First-principles data

According to harmonic transition-state theory on optB88-vdW//rev-vdW-DF2, the reaction Ni(iPr-amd)2* + H* → Ni(iPr-amd)* + HiPr-amd* on Al-terminated NiAl(100) (HiPr-amd: N,N'-diisopropylacetamidine, iPr-amd: N,N'-diisopropylacetamidinate) (remark: the same calculation in rev-vdW-DF2 missed its lab check on barriers; the path may rise further; only an estimate, as no saddle converged) has a log10 of the reverse rate coefficient in s⁻¹ per surface site at 300 °C, for unit coverages of the reacting species of -28.1.

At the harmonic transition-state theory on optB88-vdW//rev-vdW-DF2 level, MeCpH(ads) → MeCp(ads) + H(ads) on Ir(100) (MeCpH: 1-methylcyclopentadiene) (remark: the same calculation in rev-vdW-DF2 missed its lab check on barriers) shows a decadic logarithm of the forward rate coefficient in s⁻¹ at 200 °C of 10.4, a decadic logarithm of the forward rate coefficient in s⁻¹ at 300 °C of 11.0, a decadic logarithm of the forward rate coefficient in s⁻¹ at 400 °C of 11.4, a log10 of the reverse rate coefficient in s⁻¹ per surface site at 300 °C, for unit coverages of the reacting species of 3.5 and a reactive sticking coefficient at 300 °C (log10) of 0.0.

At the PBEsol on HSE06 geometries level, the S(O)–Ti(Hf) center in monoclinic HfO₂ (No. 14) (charge -1, spin 1/2, on the O site with 3 Hf at a mean 2.08 Å, about C1 symmetry, nucleus: S with 1 Ti at 2.31 Å and 2 Hf at 2.40 to 2.49 Å, part of the defect, 2.31 Å from the atom with the most spin) (remark: the isotropic part lacks core polarization) shows an isotropic ³³S hyperfine constant of -7.37 MHz and a b(³³S) [A∥ = a + 2b] of -0.71 MHz.

At the ωB97X-D3(BJ) level, the pre-reactive complex of the gas-phase protonolysis reaction RuOF₄ + HN(CH₃)₂ -> RuO(N(CH₃)₂)F₃ + HF (calculated as a singlet) shows a r_H–F (bond formed during the reaction) of 2.05 Å and a bond order (Mayer) of the H–F bond formed on going from reactants to products of 0.02.